Simulation summary

When YInAlN3 (P3m1) is calculated with GW (G0W0 from PBE), the calculated bandgap energy is 2.29 eV.
Experimentally, SnS2 (berndtite, P-3m1) has a band gap of 2.1 eV. When SnS2 (Pa-3) is calculated with PW91, the calculated bandgap energy is 0.00 eV.